## Sr2SH2 (I4/mmm)
SCAN0 results
calculated band gap: 4.65 eV

## K4Cd4As2BiSb (I4mm), -3.6% biaxial strain in the (110) plane
HSE06 hybrid DFT results
calculated band gap: 0.48 eV

## Sn4Se3SC4N4F4 (Pm), +1.5% biaxial strain parallel to (001)
HSE06 hybrid DFT results
calculated band gap: 3.30 eV

## SnC9Si2 (P-4m2), uniaxial strain ∥ [110]: +1.2%
HSE06 hybrid DFT results
remark: doubtful
calculated band gap: 0.46 eV

## Ni2Nb (Immm)
r2SCAN+rVV10 results
calculated band gap: 0.00 eV

## Pd2ZrLi (P63/mmc)
HSE06 hybrid DFT results
calculated band gap: 0.00 eV

## Hg3SSe2 (P3m1), uniaxial strain ∥ [0001]: -2%
DFT (PBEsol) results
calculated band gap: 0.00 eV

## AuO (P21/c)
HSE06 hybrid DFT results
calculated band gap: 0.93 eV

## AlNiCo (P3m1)
r2SCAN meta-GGA results
calculated band gap: 0.00 eV

## HfCo4Ge6 (I-42m)
HSE06 hybrid DFT results
calculated band gap: 0.00 eV

## NiY2O4 (I4/mmm), fixed La2NiO4 cell
HSE06 hybrid DFT results
calculated band gap: 2.92 eV

## Sn2ZrS3Se3 (R3)
rev-vdW-DF2 results
calculated band gap: 0.28 eV

## Hf5ZrSe3 (R3), on the lattice of Hf5ZrS3
SCAN results
calculated band gap: 0.00 eV

## InCaI3 (Cmcm)
HSE06 hybrid DFT results
calculated band gap: 3.51 eV

## Al6Ga2Mn (P-62m), +2% [0001] uniaxial strain, lateral dimensions fixed
BLYP results
calculated band gap: 0.00 eV

## PdZrGe (P63mc)
r2SCAN meta-GGA results
calculated band gap: 0.00 eV